Computed values

Q: What does transition-state theory on r²SCAN-D4//PBE0-D3(BJ) give for the gas-phase reaction Sc(OtBu)3 + NH3 → Sc(NH2)(OtBu)2 + tBuOH (remark: not checked against measurements; the saddle lies below the separated products; the reactants first form a complex; the barrier from the reactants' complex may be much higher)?
A: The log10 of the rate per molecule in s⁻¹ under 100 Pa of the co-reactant (200 °C) is -0.5, the log10 of the rate per molecule in s⁻¹ under 100 Pa of the co-reactant (300 °C) is 1.0 and the log10 of the rate per molecule in s⁻¹ under 100 Pa of the co-reactant (400 °C) is 2.1.

Task: estimate the RPBE//r²SCAN+rVV10 result for the etch step (*O)(*Si)(*SiH)SiF + HF(g) → (*O)(*Si)SiF2 + *SiH2 (HF breaking the Si-Si dimer bond; O inserted in one of its back bonds) on Si(100)-(2×1), with one H on each dimer atom (1.18 nm² cell) (remark: r2SCAN+rVV10 missed its lab check on barriers).
Answer: activation barrier (from the adsorbed state) 1.46 eV, transition-state energy (relative to the separated reactants) 1.40 eV and reverse barrier 2.72 eV

Task: estimate the r²SCAN+rVV10 result for tetrakis(dimethylamido)hafnium adsorbed on a full inhibitor layer of butanal (bound by butanal → C4H8O*; 0.9 per nm²) on amorphous Si3N4, surface groups: 4.3 NH2/nm² + 4.3 NH/nm² (1.16 nm² supercell) (remark: one patch of a glass that a learned potential made; the slab has a lower form).
Answer: shortest distance from the molecule's N to the surface's H 1.98 Å, shortest distance from the molecule's Hf to the surface's N 2.42 Å, height of the precursor's Hf above the undisturbed layer's top heavy atom -2.6 Å and net Bader charge of the adsorbed molecule -0.05 e

Task: estimate the DFT-r2SCAN result for an O atom (bonded to 2 In and 1 Ga at 1.85 to 2.14 Å) (the lower in coupling of 2 such) in non-crystalline InGaZnO4 (undefected host, quenched structure no. 4) (remark: such values missed their lab check; a learned potential made the glass).
Answer: quadrupole coupling C_Q of ¹⁷O -3.70 MHz and field-gradient asymmetry η 0.76

Task: estimate the DFT-HSE06 result for substitutional La on the Nb site in ferroelectric lithium metaniobate (each chemical potential set to the energy per atom of the pure element) (remark: a hybrid suits this metal reservoir poorly; not checked against measurements).
Answer: formation energy with Fermi level in mid gap 2.10 eV, most stable charge with Fermi level in mid gap -2 e, formation energy with Fermi level at valence band top (charge +4) -1.99 eV, formation energy with Fermi level at valence band top (charge +2) 0.50 eV and formation energy with Fermi level at valence band top (charge -2) 7.33 eV

Task: estimate the r²SCAN+rVV10 result for an inhibitor layer of trimethylamine (bound by NMe3 → NMe3*) on a-Al2O3 with an OH site density of 7.2 sites/nm² (1.11 nm² supercell) (remark: this method missed its lab check on layers' densities and losses; another form might fill its gaps; one patch of a glass that a learned potential made; the slab has a lower form; this layer may not form).
Answer: reaction energy per added molecule (from 0 to 0.9 per nm²) -1.41 eV and reaction energy per added molecule (from 0.9 to 1.8 per nm²) 0.08 eV

Q: What does transition-state theory on optB88-vdW//r²SCAN+rVV10 give for the reaction HfI4 → HfI3* + I* at a full inhibitor layer of butylphosphonic acid (bound by BuPO3H2 → PC4H10O3* + ½ H2; 5.4 per nm²), less one molecule per cell, on bare W(110) (1.48 nm² cell, gas at 10 Pa) (remark: not checked against measurements; from a constrained structure, not a true saddle; the inhibitors move aside, over an unknown barrier; the product can fall back, so it assumes a further step that takes 1 s; the reference layer relaxed to a lower form; the top may be a constrained point on the way into the layer; with estimated vibrations)?
A: The log10 of the net rate per site in s⁻¹, ignoring competing reactions (150 °C) is -20.4, the log10 of the net rate per site in s⁻¹, ignoring competing reactions (250 °C) is -19.3 and the log10 of the net rate per site in s⁻¹, ignoring competing reactions (350 °C) is -18.5.

Q: What does ωB97M-V/SMD//B3LYP-D4 give for the H2O2 + GaCl2(PH2)(H2O) reaction yielding H2O + GaCl2(OPH2)(H2O) in water (un-ionized molecules at 1 M in pure water, without explicit solvation) (remark: checked against only a few measurements)?
A: The Gibbs energy of reaction at 25 °C is -326.3 kJ/mol and the electronic energy of reaction is -340.9 kJ/mol.